Crystal & Symmetry & System & Functional & Remark & Surface energy γ [J/m2] \\
\hline
L10 TiGa & - & (101) surface & r²SCAN & - & 1.71 \\
GaSnO3 & P-31m, #162 & (0001) surface & GGA-PBEsol & - & 0.82 \\
C13H7NF4 & P-1 & (012) surface & r2SCAN+rVV10 & - & 0.12 \\
perovskite yttrium orthoferrite & - & (121) surface & r2SCAN+U & - & 1.34 \\
MgCd3Te4 & Amm2, #38 & (100) surface & r²SCAN & - & 0.30 \\
TiSb12O20 & I23, #197 & (211) surface & r²SCAN & perhaps lowered by a distortion & 0.31 \\
Mn2Co3Si & P6_3/mmc, #194 & (10-10) surface & r²SCAN & - & 2.29 \\
Hf3V2Ga6 & Pmmn, #59 & (012) surface & r²SCAN & - & 1.86 \\
EuGa4 & I4/mmm, #139 & (101) surface & r²SCAN & - & 0.84 \\
Ti8C3N2 & C2/m & (111) surface & r²SCAN & - & 2.38 \\
K2In7 & P-3m1, #164 & (10-10) surface & r²SCAN & - & 0.33 \\
W5Mn4Ru & P4/mmm, #123 & (100) surface & r²SCAN & - & 2.69 \\
Co7NiSi16 & Fm-3m, #225 & (110) surface, NSP calculation & r²SCAN & - & 1.92 \\
Gd2Ni2Al & Immm, #71 & (112) surface & r²SCAN & - & 1.24 \\
Be2SnGeP4 & I-4, #82 & (100) surface & r²SCAN & - & 1.13 \\
Ba3SrCa2Mo2O12 & P-4m2, #115 & (111) surface & r²SCAN & - & 1.02 \\
Li3RhAl4 & Im-3m, #229 & (321) surface & r²SCAN & - & 1.12 \\
Mn4Al11 & P-1 & (012) surface & r²SCAN & - & 1.52 \\
Mn3FeSi4 & R3 & (10-11) surface & r²SCAN & - & 1.83 \\
Cu2HgGeSeS3 & Cm, #8 & (001) surface & r²SCAN & - & 0.35 \\
β-Ti3Au & Pm-3n & (111) surface & r²SCAN & - & 2.18 \\
Zr2Ti2C3 & C2/m, #12 & (101) surface & r²SCAN & - & 1.99 \\
phosphorus pentasulfide (P4S10) & P-1, #2 & (010) surface & r2SCAN+D4 & - & 0.12 \\
Hf3SiO8 & I-42m, #121 & (103) surface & r²SCAN & - & 1.63 \\
hP12-WB2 & P63/mmc & (20-23) surface & r²SCAN & - & 2.54 \\
Fe5Al3B2 & P4/mbm, #127 & (210) surface & r²SCAN & - & 2.00 \\
Ti6Ni7Al16 & Fm-3m & (110) surface, no spin & r²SCAN & - & 1.93 \\
HgBiAs & P3m1, #156 & (01-12) surface & r2SCAN+rVV10 & perhaps lowered by a distortion & 0.47 \\
YPt2Zn4 & P4_2/mnm, #136 & (210) surface & r²SCAN & - & 1.30 \\
Ti2CrRh & P4/mmm, #123 & (102) surface & r²SCAN & - & 2.30 \\
HfTi2MnCo8 & R3m, #160 & (01-15) surface & r²SCAN & - & 2.62 \\
Zr3TiN4 & R-3m, #166 & (01-18) surface & r²SCAN & - & 1.51 \\